First-principles data

crystal	symmetry	functional	result
monoclinic yttrium platinum germanide Y₃Pt₄Ge₆	P2₁/m	r2SCAN	shear elastic modulus 40.8 GPa; Young's modulus (Y) 111 GPa; Poisson's coefficient ν 0.36; density 9.96 g/cm3; bulk modulus of elasticity 130 GPa; universal elastic anisotropy index 0.50
triclinic rubidium neptunium chloride RbNp₂Cl₆	P1̄	r²SCAN+rVV10	magnetization M 0.00 μ_B/atom
trigonal rubidium silver nickel fluoride RbAgNiF₆	P312	r²SCAN+U	basal-plane hole effective mass 32 m_0
tetragonal scandium ruthenium gallium carbide Sc₂RuGaC	P4/mmm	r2SCAN	mean Bader basin volume V_Bader of Sc 10.8 Å³; mean Bader basin volume V_Bader of Ru 20.9 Å³; mean Bader basin volume V_Bader of Ga 24.8 Å³; mean Bader basin volume V_Bader of C 11.8 Å³